First-principles data

formula  space group  system  method  remark  result  experimental value
Na6Cr6NiO14  R-3  -  PBE+U  -  formation energy -2.10 eV per atom  -
MnCoPtNi5  Immm  -  DFT-PBEsol  -  magnetic moment 1.09 μB per atom  -
Hg3Sb  Pmmm  -  DFT-PBEsol  -  density of states within about 0.2 eV of the Fermi level 0.405 states/eV per atom; mean Fermi velocity 9.331 10⁵ m/s  -
SrLaInO4  I4mm  -  SevenNet-0 (machine-learned potential)  -  formation energy -2.53 eV per atom  -
SrTaNb2O6  Amm2  -0.8% uniaxial strain along [001]  DFT (LDA)  -  volume 12.2 Å³ per atom  -
Sr2ZrVO6  P4/mmm  -  DFT-PBE  -  lattice constant a 5.670 Å; lattice constant c 4.056 Å; density 5.265 g/cm³; mean distance to the nearest neighbour 2.138 Å; shortest distance from Sr to its first shell of neighbours 2.835 Å; longest distance from Sr to its first shell of neighbours 2.853 Å  -
FeRu  Pm-3m  -  PW91  -  elastic Debye temperature 429.2 K  -
Ca2CdGe  Fmmm  +2% uniaxial strain along [001]  DFT-PBE  -  mean transverse strain -0.409 %  -
SnCdS2  P4/mmm  on the lattice of SnGeS2  WC  -  calculated band gap 0.00 eV  -
ordered W0.25Mo0.75Se0.25Te1.75  P3m1  (0001) biaxial strain, ε = +1.5%  r2SCAN+rVV10  -  hole mass (harmonic mean over directions) 1.079 m_e; energy relative to the unstrained cell 5.614 meV/atom; mean in-plane stress, positive in tension 2.349 GPa  -
alpha-cristobalite SiO2  -  -  DFT (LDA)  -  calculated band gap 5.53 eV  SiO2 (amorphous, fused silica): band gap = 9.0 eV (298 K)
PbZrO3  Amm2  +1.6% biaxial strain in the (001) plane  HSE06@PBE  -  calculated smallest direct gap 3.921 eV  -
Zr2HfN3  Immm  -  DFT (r2SCAN)  doubtful: it includes the strain energy of another functional's geometry  formation energy -2.00 eV per atom  -
As2ScB3N6  P3m1  constrained to the As2AlB3N6 lattice  PBE+D3(BJ)  -  mean distance to the nearest neighbour 1.742 Å; mean distance from the Sc site to its 3 nearest neighbours 1.981 Å  -
Pt4CoAl3  P3m1  -  DFT (r2SCAN)  -  magnetic moment 0.21 μB per atom  -
CsAsF6  R-3  constrained to the CsSbF6 lattice  RPBE  -  electron effective mass 1.33 electron masses  -
ordered BeCd2Se0.5Te2.5  Pmm2  -  DFT-PBEsol  doubtful  mean electronic relative permittivity 8.513; long-wavelength refractive index (mean over directions) 2.918  -
dhcp Pd  -  -  PET-OMat-S (machine-learned potential)  without LO-TO splitting  highest zone-center phonon 209 cm⁻¹  -
FeTe2  P-3m1  -  DFT (r2SCAN)  doubtful: it includes the strain energy of another functional's geometry  formation energy 0.03 eV per atom  FeTe2 (Pnnm): formation enthalpy = -17.2 kcal/mol, or -0.249 eV/atom (298 K)
Mn4N  Pm-3m  -  DFT-PBEsol  doubtful  formation energy -0.28 eV per atom  formation enthalpy = -30 kcal/mol, or -0.26 eV/atom (ε)
CsCl  P6_3/mmc  -  DFT-PBEsol  -  lowest optical phonon at the zone centre (negative if imaginary) 30.33 cm⁻¹; mean electronic relative permittivity 2.157  CsCl (phase not stated): electronic permittivity = 2.6 (square of refractive index, labelled sodium D line)
SrCaAsI  Pmm2  -  DFT-PBEsol  without LO-TO splitting  highest zone-center phonon 240 cm⁻¹  -
Mg2OsH6  Fm-3m  (111) biaxial strain, ε = -1%  DFT-PBEsol  -  lattice constant a 6.581 Å; density 5.707 g/cm³; mean distance to the nearest neighbour 1.832 Å; shortest distance from H to its first shell of neighbours 1.694 Å; longest distance from H to its first shell of neighbours 1.694 Å; strain normal to the (111) plane 0.560 %  unstrained Mg2OsH6 (K2PtCl6 type, Fm-3m): a = 6.683 Å (powder, X-ray and neutron diffraction)
Li2SiO3  Cmc2_1  -  DFT (LDA)  -  calculated band gap 5.38 eV  -